First-principles data

Tc5Si (space group C2/m, No. 12); r2SCAN; density: 10.43 g/cm³; energy above competing phases: 38 meV/atom; states at Fermi level: 0.81 per eV per atom
Y3GePo2 (space group P-3m1, No. 164); r2SCAN; density: 7.01 g/cm³; energy above competing phases: 16 meV/atom; cohesive energy: 4.68 eV/atom; states at Fermi level: 0.36 per eV per atom
ordered MgTe0.2Se0.8 (space group I-4m2, No. 119); r2SCAN+rVV10; density: 3.43 g/cm³; energy above competing phases: 30 meV/atom; cohesive energy: 3.59 eV/atom
K4ZnW3O12 (space group P-1, No. 2); r2SCAN; density: 4.53 g/cm³; energy above competing phases: 7 meV/atom; cohesive energy: 5.45 eV/atom
Ba4Pd5PtP6 (space group Immm, No. 71); r2SCAN; density: 7.33 g/cm³; energy above competing phases: 66 meV/atom; cohesive energy: 4.36 eV/atom; states at Fermi level: 0.31 per eV per atom
MgAl2SiN4 (space group Pmn21, No. 31); rev-vdW-DF2; density: 3.17 g/cm³; energy above competing phases: 3 meV/atom
ZnGeAsP (space group Cc, No. 9); r2SCAN; density: 4.78 g/cm³; energy above competing phases: 3 meV/atom; cohesive energy: 3.15 eV/atom
ThGeS (space group I4/mmm, No. 139); r2SCAN; density: 8.28 g/cm³; energy above competing phases: -93 meV/atom; cohesive energy: 5.84 eV/atom; states at Fermi level: 0.22 per eV per atom; vs lab value: ThGeS (tetragonal, P4/nmm): density = 8.32 g/cm³ (powder, directly measured density)
Na4Mn5O12 (space group C2/c, No. 15); r2SCAN; density: 4.02 g/cm³; energy above competing phases: 54 meV/atom; cohesive energy: 4.60 eV/atom
LiPrAsH (space group P4/nmm, No. 129); r2SCAN; density: 5.40 g/cm³; energy above competing phases: 16 meV/atom
Ca2Zn3Al6 (space group P-62m); r2SCAN; density: 3.38 g/cm³; energy above competing phases: 25 meV/atom; cohesive energy: 3.02 eV/atom; states at Fermi level: 0.31 per eV per atom
YMg9Ag3 (space group C2/m, No. 12); r2SCAN; density: 3.82 g/cm³; energy above competing phases: 10 meV/atom; cohesive energy: 2.31 eV/atom; states at Fermi level: 0.52 per eV per atom